Calculated properties

At the PET-OMat-S (machine-learned potential) level, AlMnS2ScSe2 (space group P1) (remark: doubtful: the cell and its end members may not have kept one structure) shows a mixing energy relative to MnSc2S2Se2 and MnAl2S2Se2 in the P1 structure of 3.232 meV per atom.